DFT results

compound & symmetry & system & functional & computed E_gap [eV] \\
\hline
Li2BaSiO4 & #121 & -2% biaxial strain in the (100) plane & evGW@r2SCAN & 7.87 \\
Ni5Al6 & #71 & -1% biaxial strain in the (001) plane & GGA-PBEsol & 0.00 \\
Pt3Pd2Cu & P-3m1 & at 9 GPa & revTPSS & 0.00 \\
Bi2WO6 & #12 & -3% biaxial strain in the (100) plane, other dimensions held & HSE06 & 2.94 \\